DFT (r2SCAN) predicts that YTi4N5 (I4/m) has a mean atomic volume of 10.5 Å³/atom.

DFT (r2SCAN) gives monoclinic YCu11Al (C2/m, #12) (remark: −2.00 eV and −2.43 eV on other faces) an E_ads(F) from r2SCAN of -2.066 eV.